Simulation summary

With DFT-PBEsol, we obtain for Al substituting for Ni (AlNi) in NiCuSb2 (space group #164) (doped with 11.1% aluminum) a density of states within about 0.4 eV of the Fermi energy of 0.400 states/eV per atom.

Calculations on a neutral Al vacancy (VAl) in AgCuAl2 (space group #47) (32-atom simulation cell) with DFT-r2SCAN yield a density of states within about 0.4 eV of the Fermi energy of 0.269 states/eV per atom.

With DFT-PBEsol, we obtain for a neutral Hf vacancy (VHf) (4-fold site) in Hf8C5 (space group #166) (26-atom simulation cell) a density of states within about 0.4 eV of the Fermi energy of 0.505 states/eV per atom.

With DFT-r2SCAN, we obtain for ordered Al0.25In0.75 (space group #221) a density of states within about 0.4 eV of the Fermi energy of 0.442 states/eV per atom.

With LAK, we obtain for a neutral Ge vacancy (VGe) (site 3 of 7) in PbGe7 (space group #156) (32-atom simulation cell) (remark: doubtful) a density of states within about 0.4 eV of the Fermi energy of 0.211 states/eV per atom.

Calculations on Bi substituting for Ge (BiGe) in A15 triniobium germanide (doped with 12.5% bismuth) with DFT-r2SCAN (remark: doubtful) yield a density of states within about 0.4 eV of the Fermi energy of 0.909 states/eV per atom.

With DFT-r2SCAN, we obtain for Mg substituting for Hg (MgHg) in PtHg4 (space group #229) (doped with 12.5% magnesium) a density of states within about 0.4 eV of the Fermi energy of 0.185 states/eV per atom.

With DFT-PBE, we obtain for Ge substituting for Si (GeSi) (6-fold site) in NbReSi (space group #189) (doped with 16.7% germanium) a density of states within about 0.4 eV of the Fermi energy of 0.624 states/eV per atom.